DFT results

arsenic trisulfide (space group Pnma, No. 62), temperature: 600, bands: hse06, doping: 21 by Boltzmann transport with scattering in proportion to the density of states (r2SCAN's bands fitted to HSE06's, with spin-orbit coupling) => n-type Seebeck coefficient S (n = 10²¹ cm⁻³, T = 600 K, τ⁻¹ ∝ DOS) -29 μV/K, thermoelectric power for 10²¹ holes/cm³ at 600 K assuming a relaxation time inversely proportional to the density of states 178 μV/K
RaSr2PbTe4 (space group Cmmm), temperature: 600, bands: hse06, doping: 21 by Boltzmann transport with scattering in proportion to the density of states (r2SCAN's bands fitted to HSE06's, with spin-orbit coupling) => n-type Seebeck coefficient S (n = 10²¹ cm⁻³, T = 600 K, τ⁻¹ ∝ DOS) -13 μV/K, thermoelectric power for 10²¹ holes/cm³ at 600 K assuming a relaxation time inversely proportional to the density of states 98 μV/K
magnesium peroxide (space group Pa-3, No. 205), temperature: 600, bands: hse06, doping: 21 by Boltzmann transport with scattering in proportion to the density of states (r2SCAN's bands fitted to HSE06's, with spin-orbit coupling) => n-type Seebeck coefficient S (n = 10²¹ cm⁻³, T = 600 K, τ⁻¹ ∝ DOS) -280 μV/K, thermoelectric power for 10²¹ holes/cm³ at 600 K assuming a relaxation time inversely proportional to the density of states 213 μV/K
Cs2NiTe2 (space group Cmmm), temperature: 600, bands: hse06, doping: 21 by Boltzmann transport with scattering in proportion to the density of states (r2SCAN's bands fitted to HSE06's, with spin-orbit coupling) => n-type Seebeck coefficient S (n = 10²¹ cm⁻³, T = 600 K, τ⁻¹ ∝ DOS) -92 μV/K, thermoelectric power for 10²¹ holes/cm³ at 600 K assuming a relaxation time inversely proportional to the density of states 27 μV/K